DFT (r2SCAN) gives a Ga atom (neighbours O at 1.86, 1.89 and 1.91 Å; H at 1.63 Å; nearest metal Zn at 2.69 Å; 1.63 Å from the defect) at an O vacancy holding one H (charge -1; as H on metal; the missing O was bonded to 1 In, 1 Ga and 1 Zn; nearest metals In at 1.5 Å, Ga at 1.7 Å, Zn at 1.9 Å, Zn at 3.4 Å and Zn at 3.4 Å) in low-density a-InGaZnO4 (ρ = 5.24 g/cm³) (remark: not checked against measurements; a learned potential made the glass; metals trap two of the electrons, and in HSE06 such forms are almost never as stable as charge +1; without the cell's charged background, about 0.2 eV higher per unit of positive charge; with the core hole its sign may differ) a ΔE_B(Ga 1s, initial state) with respect to the pristine-film Ga average of 0.39 eV and a change in the atom's initial-state Ga 1s binding energy on introducing the defect of 0.55 eV.
DFT (LDA) gives monoclinic (P21/c) Hf0.5Zr0.5O2 with Ce on 6.25% of the cation sites (stress-free, one quasi-random Hf15Zr15Ce2O64 cell) (remark: not checked against measurements) a computed energy band gap (counting any defect levels) of 2.25 eV.
a collision-limit estimate on ωB97M(2)//PBE0-D3(BJ) predicts that the gas-phase reaction Cu(acac)(PF3) → Cu(acac) + PF3 (acac: acetylacetonato) (remark: not checked against measurements) has an upper limit of log10 k∞ (k∞ in s⁻¹) at 200 °C of 0.5, an upper limit of log10 k∞ (k∞ in s⁻¹) at 300 °C of 3.5 and an upper limit of log10 k∞ (k∞ in s⁻¹) at 400 °C of 5.6.
r²SCAN ΔSCF predicts that a Zn atom (neighbours O at 1.90, 1.90 and 1.96 Å; nearest metal Zn at 2.74 Å; 2.41 Å from the defect) at an O vacancy (charge +2; the missing O was bonded to 1 In, 1 Ga and 1 Zn; nearest metals Zn at 2.4 Å, In at 2.9 Å, Ga at 3.2 Å, Ga at 3.3 Å and Ga at 3.4 Å) in amorphous phase of In-Ga-Zn-O with 1:3:2 cation stoichiometry (remark: not checked against measurements; a learned potential made the glass; without the cell's charged background, about 0.2 eV higher per unit of positive charge) has a ΔE_B(Zn 2p) with respect to the pristine-film Zn average of 0.93 eV.